Simulation summary

Compound; Space group; Theory; Volume [Å³ per atom]
Cs2NaTlF6 (cesium sodium thallium fluoride); Fm-3m; vdW-DF-cx; 18.2